formula & system & theory & remark & result \\
\hline
bare W(110) & reaction Hf(MeCp)2Me2 → C14H19Hf* + H* (by C-H scission; Hf(MeCp)2Me2 = dimethylbis(methylcyclopentadienyl)hafnium) at a full inhibitor layer of acetic acid (bound by AcOH → C2H3O2* + ½ H2; 7.4 per nm²), less one molecule per cell,, 1.48 nm² cell, gas at 10 Pa & transition-state theory on optB88-vdW//r2SCAN+rVV10 & not checked against measurements; a product has no bond to the surface, and might desorb; with estimated vibrations & base-10 logarithm of the reverse rate coefficient in s⁻¹ at 250 °C -0.7 \\
H/Ru(0001) (θ = 1 ML, fcc hollows) & reaction Hf(MeCp)2Me(OMe) → C14H19HfO* + H* (by C-H scission; Hf(MeCp)2Me(OMe) = methoxo(methyl)bis(methylcyclopentadienyl)hafnium), cell footprint 1.01 nm², gas pressure set to 10 Pa & transition-state theory on r2SCAN+rVV10 & this method missed its lab check on sticking probabilities; another reaction may be faster & base-10 logarithm of the reverse rate coefficient in s⁻¹ at 250 °C 9.9; decadic logarithm of the reaction probability per incident molecule at 250 °C -12.4 \\
pristine TiN(100) & reaction ZnEt2 → ZnEt* + Et* (ZnEt2 = diethylzinc) at a full inhibitor layer of aniline (bound by aniline → C6H6N* + ½ H2; 4.5 per nm²), less one molecule per cell,, cell footprint 1.78 nm², gas pressure set to 10 Pa & transition-state theory on r2SCAN+rVV10 & not checked against measurements; with estimated vibrations & base-10 logarithm of the reverse rate coefficient in s⁻¹ at 250 °C 8.1 \\
bare Cu(110) & reaction C4H9S* → C4H9* + S* at a full inhibitor layer of butanethiol (bound by BuSH → C4H9S* + ½ H2; 5.6 per nm²), 1.08 nm² cell & transition-state theory on optB88-vdW//r2SCAN+rVV10 & r2SCAN+rVV10 missed its lab check on layers' densities and losses; a surface atom is also pulled from its site; other bonds change too; the products may lie far above their lowest places; with estimated vibrations & base-10 logarithm of the reverse rate coefficient in s⁻¹ at 250 °C 4.9 \\
non-crystalline HfO2 with 6.7 surface OH groups per square nanometer & reaction C5H9O2* + H2O → tBuCOOH + OH* at a full inhibitor layer of pivalic acid (bound by tBuCOOH + OH* → C5H9O2* + H2O; 3.3 per nm²), cell footprint 1.19 nm², gas pressure set to 10 Pa & transition-state theory on r2SCAN+rVV10 & this method missed its lab check on layers' densities and losses; a higher saddle may lie on the way; one patch of a glass that a learned potential made & base-10 logarithm of the reverse rate coefficient in s⁻¹ at 250 °C 10.6; decadic logarithm of the reaction probability per incident molecule at 250 °C -6.2 \\